Calculated properties

Task: estimate the ωB97X-D3(BJ) result for gaseous Cu(acac)(py) (name: (acetylacetonato)(pyridine)copper).
Answer: charge on the Cu atom from Hirshfeld population analysis (HPA) 0.31 e, Hirshfeld charge on the 2,4-pentanedionato ligand -0.48 e and Hirshfeld charge on the coordinated pyridine 0.17 e